{"compound": "low-density a-InGaZnO4 (ρ = 5.53 g/cm³)", "system": "O atom (neighbours In at 2.05 Å (which has 5 O), In at 2.05 Å (4 O), In at 2.19 Å (6 O); 3.08 Å from the defect) at an O vacancy with one H 2.4 Å away (charge 0; as H on metal; the missing O was bonded to 2 In and 1 Zn; the metals nearest to the vacant site are In at 1.9 Å, In at 2.3 Å, Zn at 2.4 Å, In at 3.2 Å and Zn at 3.3 Å)", "method": "LAK on r2SCAN geometries", "remark": "not checked against measurements; a learned potential made the glass; this form is never the stable one in HSE06", "isotropic ¹⁷O hyperfine coupling [MHz]": -38.1, "principal ¹⁷O hyperfine value (smallest in size) [MHz]": -22.7, "principal ¹⁷O hyperfine value (middle in size) [MHz]": -23.7, "principal ¹⁷O hyperfine value (largest in size) [MHz]": -67.9}